Computed values

Within DD-PBE0 on HSE06 geometries, substitutional manganese on the gallium site (Mn$_{Ga}$) in gallium mononitride (charge +2, spin 1, about C3v symmetry, nucleus: Ga with 4 N at 1.94 to 1.96 Å, 5.53 Å from the atom with the most spin, mean of 3 alike) is found to have a quadrupole coupling eQVzz/h of ⁶⁹Ga of 5.81 MHz and a net spin on the atom (in its Voronoi cell) of 0.000 electrons.